When a RbK2H2F(110) slab [I4/mmm, no. 139] (thickness t = 11.2 Å) is calculated with DFT (LDA), the IP is 3.57 eV. When a RbNaO(100) slab [P4/nmm, no. 129] (thickness t = 10.1 Å) is calculated with HLE17, the IP is 2.92 eV. When the (010) surface of TiSi3C4 [Cm] (7.8 Å film) is calculated with HSEsol, the IP is 5.35 eV. When a sheet of W2Mo3S9Se [Cm] (1 layer) is calculated with r2SCAN+D3(BJ) (remark: doubtful), the IP is 5.90 eV. When a MgTl2SiTe4(100) slab [I-42m, no. 121] (thickness t = 8.3 Å) is calculated with DFT (PBEsol), the IP is 5.40 eV. We ran HISS+SOC on a Sr4BiTe2Br(100) slab [I4/mmm, no. 139] (thickness t = 9.9 Å) and found that its IP is 3.52 eV. We ran DFT (r2SCAN) on a ScAg2InO4(10-10) slab [P-3m1, no. 164] (thickness t = 14.0 Å) and found that its IP is 5.55 eV. When a nanosheet of PbFCl-type PbFI (1 layer thick) is calculated with MS-PBEl, the IP is 6.63 eV. When a nanosheet of SbAsO3 [P21/c, no. 14] (3-layer) is calculated with HSE06+D3, the IP is 6.50 eV. When a P atom occupying a Se lattice site (site 2 of 5) in a sheet of ordered W0.4Mo0.6Se2 (1 out of 20) is calculated with TASK, the IP is 5.25 eV. When a KIrS2(11-20) slab [R-3m, no. 166] (thickness t = 9.3 Å) is calculated with HSEsol, the IP is 4.07 eV. When a NaLiZnSe2(110) slab [C2/m, no. 12] (thickness t = 7.6 Å) is calculated with HISS, the IP is 6.20 eV. When a KNaEuNbO5(100) slab [P4/nmm, no. 129] (thickness t = 8.5 Å) is calculated with hybrid DFT (HSE06), the IP is 5.19 eV. We ran vdW-DF2 on a Ti atom occupying a Hf lattice site in a sheet of HfS2 (x_Ti = 25%) and found that its IP is 6.63 eV. When a nanosheet of Janus SnSSe [P3m1, no. 156] (5-layer) is calculated with HSE06@PBE (remark: doubtful), the IP is 6.87 eV. When a CaCu2S2(11-20) slab [P-3m1, no. 164] (thickness t = 11.5 Å) is calculated with r2SCAN+D4, the IP is 3.99 eV. We ran rVV10 on a nanosheet of Al2Se5 [C2/m, no. 12] (1 layer thick) and found that its IP is 5.56 eV. When a RbSiH3(010) slab [P21/m, no. 11] (thickness t = 13.4 Å) is calculated with DFT (PBEsol), the IP is 3.88 eV. When an AlNbO4(001) slab [P2/c, no. 13] (thickness t = 7.3 Å) is calculated with hybrid DFT (HSE06), the IP is 7.65 eV. When a RbK2P(110) slab [Fm-3m, no. 225] (thickness t = 11.2 Å) is calculated with DFT (LDA), the IP is 2.62 eV. When a BaCu2Te2(010) slab [Pnma, no. 62] (thickness t = 8.8 Å) is calculated with DFT (PBEsol), the IP is 3.82 eV. We ran AM05 on the (11-20) surface of ScIn3GaN5 [R3m] (6.9 Å film) and found that its IP is 4.61 eV. When a nanosheet of ordered GaTe0.5S0.5 [C2/m, no. 12] (1 layer thick) is calculated with HISS, the IP is 6.30 eV. When a GaAl3N3As(11-20) slab [P3m1, no. 156] (thickness t = 8.2 Å) is calculated with rev-vdW-DF2, the IP is 4.38 eV.